Calculated properties

Q: What does PBEsol give for a (110)-oriented surface of Pb$_{2}$S$_{3}$Se$_{3}$Sn$_{4}$ (#10) (3.6 Å thick)?
A: The IP is 4.56 eV.

Task: estimate the LDA result for a substitutional antimony impurity at the magnesium site (SbMg) in Mg$_{2}$O$_{5}$Te (#15) (1 out of 12).
Answer: net spin magnetization integrated over the cell 1 μB and maximum local spin moment 0.212 μB